r²SCAN predicts that MnPd6Al (P4/mmm) has a Re ε$_r$ at 633 nm wavelength of -1.1 and an imaginary permittivity ε″ at 633 nm of 23. r²SCAN gives Sc4PdInAl2 (R-3m) a Re ε$_r$ at 633 nm wavelength of 1.6 and an imaginary permittivity ε″ at 633 nm of 18.